Q: What does revTPSS give for ordered MgHf₀.₅Zr₀.₅RhGa [No. 115] (remark: doubtful: it includes the strain energy of another functional's geometry)?
A: The ΔEf is -0.49 eV atom⁻¹.

Q: What does HSE06+D3(BJ) give for C₁₃H₆F₄O₄Se [No. 19] (remark: without LO-TO splitting)?
A: The highest Γ-point phonon frequency is 3271 1/cm.

Task: estimate the N12 result for WV2S2Se4 [P3m1].
Answer: average DOS within approximately ±0.2 eV of the Fermi level 0.506 states/eV per atom, spin polarization ratio near the Fermi energy -3.89 % and largest on-site spin moment 0.589 μ_B

Q: What does GW (G₀W₀@r2SCAN) give for Zn5SeTe4 [Cm] (+3% uniaxial strain along [001], other dimensions held)?
A: The calculated Eg is 2.12 eV.